Calculations on the reaction GeCl4 → GeCl3* + Cl* (opening one of the surface's Si-O bonds) on dried amorphous SiO2, with strained, exposed Si and 1.4 free OH per nm² (1.45 nm² cell) with r2SCAN+rVV10 (remark: one patch of a glass that a learned potential made; the slab has a lower form) yield a length of the new Ge-O bond in the product of 1.76 Å and a length of the new Cl-Si bond in the product of 2.05 Å.